Calculated properties

We ran GGA-PBEsol on C1 Ge4 Si4 Sn1 [P1, no. 1] and found that its mixing enthalpy with respect to I-4 Si5CGe4 and I-4 Sn5CGe4 is 7.774 meV atom⁻¹.